Calculated properties

compound	symmetry	case	method	remark	result	experiment
elementary step Si2H6* → SiH3SiH2* + H* at the Ni/Si-terminated (111) surface of NiSi	-	-	r2SCAN+rVV10//rev-vdW-DF2	the same calculation in rev-vdW-DF2 missed its lab check; no saddle was found on the path; the top lies below the separated reactants or products	E_a along the proposed path (from the adsorbed reactant) -0.08 eV; E_max(proposed path) − E(gas-phase reactant) -0.67 eV	-
cubic HfO2 (111) slab model (space group P-43m, 5 cation layers, no substrate)	-	at -4.5% biaxial strain, bare, held to its symmetry	r2SCAN+rVV10	not checked against measurements; keeps its phase only while its symmetry is held	surface energy γ (mean of both faces, relative to the equally strained crystal) 1.06 J m⁻²; formation energy from unstrained monoclinic (P21/c) bulk 525.4 meV per cation; E − E_min (E_min: lowest energy found for this film) 50 meV per cation; E_vac(P+ face) − E_vac(P− face) 0.37 eV	-
wurtzite AlN with Mg on 8.33% of the cation sites and Si on 8.33% of the cation sites	-	(0001) film at -1% biaxial strain, one quasi-random Al40Mg4Si4N48 cell	DFT-PBEsol	the same calculation in r2SCAN+rVV10 missed its lab check	piezoelectric coupling coefficient k_t^2 5.7 %	-
substrate-free 1L 2H-MoTe2 with one Cr adatom	-	-	dielectric-dependent range-separated hybrid r2SCAN	the same atoms are lower as another defect; such values missed their lab check	trap level E_t − E_v (+/0) 0.98 eV; donor ionization energy (+/0) 0.93 eV; CTL (+1/0) w.r.t. vacuum -4.42 eV	-
gas-phase dissociation 1-C6H12⁺ → CH3CH2CHCH2CHCH2 + H⁺	-	parent molecule: 1-hexene	ωB97M-V//ωB97X-D3(BJ)	not checked against measurements	dissociation energy at 0 K 8.50 eV	-
the gas-phase ion-pair formation e⁻ + GaMe(SiMe3) → GaMe⁺ + SiMe3⁻ + e⁻	-	-	B2GP-PLYP-D3(BJ)//ωB97X-D3(BJ)	not checked against measurements	thermochemical threshold E_th(0 K) 8.26 eV	-
2H-MoSe2	P6_3/mmc	Al-for-Mo substitution (Al_Mo)	r2SCAN+rVV10 with HSE06 band edges	a charge may not be stable; this method missed its lab check	minimum stable charge state -3 e	-
Zn	P6_3/mmc	-	r2SCAN+rVV10	-	E_coh per atom 1.69 eV per atom	Zn (hcp, P63/mmc): cohesive energy = 1.3 eV per atom (298 K)
zinc-blende ZnS(110), with one H2S for each top Zn, a third of them split into SH and H	-	band of the S-H stretch of SH bonded to three Zn (2 modes per cell), 1.2 nm² cell	rev-vdW-DF2	not checked against measurements	IR intensity per cell from the dynamic dipole normal to the surface 5.5 km/mol	-
the gas-phase reaction SnMe3(NEt2) → SnMe2(NEt2) + Me	-	-	ωB97M-V//PBE0-D3(BJ)	-	bond-breaking enthalpy at 298 K 283.1 kJ mol⁻¹; ΔG_r at 298 K and 1 bar 234 kJ mol⁻¹; ΔG_r at 500 K and 1 bar 201 kJ mol⁻¹; ΔG_r at 700 K and 1 bar 167 kJ mol⁻¹	-
amorphous In-Zn mixed oxide with a molar In-to-Zn ratio of 1:1	-	O atom (of a hydroxyl; neighbours Zn at 2.08 Å (which has 4 O), Zn at 2.08 Å (4 O), Zn at 2.23 Å (4 O); H at 0.971 Å; 0.97 Å from the defect) at interstitial H (charge +1; as a hydroxyl; nearest metals Zn at 2.5 Å, Zn at 2.6 Å, Zn at 2.6 Å, Zn at 2.7 Å and Zn at 2.7 Å)	r2SCAN with a full core hole	such values missed their lab check; a learned potential made the glass; the structure isn't a minimum in HSE06; includes a lasting rearrangement of the glass	shift in the O K-edge absorption threshold with respect to the same atom without the defect 2.02 eV; O K-edge absorption centroid shift relative to the same atom without the defect 0.75 eV	-
e + SnCl3(NC4H8) → NC4H8 + SnCl3+ + 2e (dissociative ionization, gas phase)	-	ligand: pyrrolidino	B2GP-PLYP-D3(BJ)//ωB97X-D3(BJ)	not checked against measurements	thermochemical threshold E_th(0 K) 11.23 eV	-
near-interface V_N, Si3N4 on the polar faces of GaN	-	6.0 Å inside GaN from its N-polar (000-1) interface with Si3N4 (interface 2), bonded to 4 Ga	hybrid DFT (HSE06)	one site in one model; this method missed its lab check	effective correlation energy U (negative for negative-U behavior), charge state +2 -0.04 eV; effective correlation energy U (negative for negative-U behavior), charge state +1 2.79 eV; effective correlation energy U (negative for negative-U behavior), charge state 0 0.10 eV	-
hcp/hcp Ti/Ru (0001) heterointerface	-	listed bottom to top, common cell with 13:16 surface unit cells, peak strain 1.1%, successive crystals' close-packed directions rotated 14°	r2SCAN + Landauer transport	this method missed its lab check; an idealized interface; may not be converged	RA 1.77 fΩ m²; R̄ (incident from bottom Ti) 46.6 %; average reflection probability R for electrons incident from the upper Ru side 79.2 %; areal Landauer conductance 0.3546 ×10¹⁵ S/m²	-
the gas-phase dissociation Ir(C5Me5)(CO) → Ir(CO) + C5Me5	-	-	B2GP-PLYP-D3(BJ)//ωB97X-D3(BJ)	not checked against measurements; a ground state's spin is unsure	bond cleavage energy at 0 K 3.52 eV	-
a-InGaZnO (In:Ga:Zn = 5:1:6)	-	O atom (bonded to 3 In and 1 Zn at 2.05 to 2.44 Å), melt-quench model no. 2, without defects	LAK on r2SCAN geometries	such values missed their lab check; a learned potential made the glass	electric quadrupole coupling constant C_Q of the O-17 nucleus -2.56 MHz	-
amorphous MgAl2O4	-	reaction Al-O + H2O → Al-OH + H-O of one molecule with one Al-O bond, at one 1.91 Å bond picked as typical, with the attacked Al bonded to 6 O, and the leaving O to 3 Al and 1 Mg at angles of 91°, 95° and 166° to the bond, at the transition state	r2SCAN+rVV10	a learned potential made the glass; other bonds change too	net charge on the attacked Al by Bader partitioning 2.50 e; AIM charge on the departing oxygen atom -1.61 e; Bader charge on the O atom of the molecule -1.44 e; Bader charge on the transferred H atom 0.61 e	-
pristine Ru(0001)	-	tetrakis(ethylmethylamido)hafnium adsorbed on a full inhibitor layer of ethanol (bound by EtOH → C2H5O* + ½ H2; 5.7 per nm²), less one molecule per cell,, cell footprint 1.57 nm²	rev-vdW-DF2//r2SCAN+rVV10	not checked against measurements	molecular adsorption energy (negative if bound) -0.65 eV	-
amorphous Ga-Zn mixed oxide with a molar Ga-to-Zn ratio of 2:1	-	O atom (bonded to 3 Ga; to 2 Ga without the defect; 2.57 Å from the defect) at interstitial H (charge -1; as a hydroxyl; nearest metals Ga at 2.4 Å, Ga at 2.4 Å, Ga at 2.5 Å, Ga at 2.5 Å and Ga at 2.6 Å)	DFT (r2SCAN)	not checked against measurements; a learned potential made the glass; metals trap two of the electrons, and in HSE06 such forms are almost never as stable as charge +1; without the cell's charged background, about 0.2 eV higher per unit of positive charge; with the core hole its sign may differ	initial-state O 1s core-level shift (CLS) from the mean O binding energy in the defect-free film -0.56 eV; initial-state ΔBE(O 1s) vs. the same atom without the defect -0.73 eV	-
pristine Mo(110)	-	pyrrole adsorbed, cell footprint 1.12 nm²	rev-vdW-DF2//r2SCAN+rVV10	this method missed its lab check on desorption	molecular adsorption energy (negative if bound) -2.25 eV	-
tetragonal (P42/nmc) ZrO2 with La on 12.5% of the cation sites and Nb on 12.5% of the cation sites	-	stress-free, one quasi-random Zr24La4Nb4O64 cell	HSE06 on r2SCAN+rVV10 geometries	not checked against measurements; the polar phase is strongly distorted	HOMO energy relative to the polar Pca2_1 phase, anion-aligned -0.04 eV; conduction-band-minimum shift from the polar Pca21 phase's value, anion-aligned -0.01 eV	-
a-InGaZnO (In:Ga:Zn = 4:2:3)	-	Ga atom (bonded to 4 O and 1 H; to 4 O without the defect; 2.15 Å from the defect) at interstitial H (charge -1; as H on metal; nearest metals In at 1.8 Å, In at 2.0 Å, Ga at 2.1 Å, In at 2.6 Å and In at 3.5 Å)	DFT (r2SCAN)	such values missed their lab check; a learned potential made the glass; usually not the lowest form at this charge	⁷¹Ga QCC (C_Q) -7.0 MHz; EFG asymmetry parameter η 0.68	-
zinc blende Al0.75Sc0.25N with Zn on 6.25% of the cation sites and compensating vacancies on 2.08% of the N sites	-	stress-free, one quasi-random Al33Sc12Zn3N47 cell	DFT (LDA)	not checked against measurements	ΔE vs. wurtzite (B4) 90.2 meV per formula unit	-
Al at a Si site of the [001] Σ5 (310) symmetric tilt grain boundary in C1 (CaF2-type) NiSi2	-	solute on the Si site 2.5 Å away from the interface plane, boundary area of 0.92 nm² per solute atom	DFT (r2SCAN)	not checked against measurements	solute segregation energy, referenced to a substitutional site in bulk NiSi2 (negative values favour segregation) 0.21 eV	-